When substitutional Nb on the W site (Nb<sub>W</sub>) in TaWSe<sub>2</sub>Te<sub>2</sub> (P-6m2) (on 1 of 4 sublattice sites) is calculated with rev-vdW-DF2 (remark: doubtful), the electronic DOS in a window of about ±0.4 eV centered on the Fermi energy is 0.518 states/eV per atom.
When VWN<sub>2</sub> (Imm2) is calculated with GGA-PBEsol, the electronic DOS in a window of about ±0.4 eV centered on the Fermi energy is 0.476 states/eV per atom.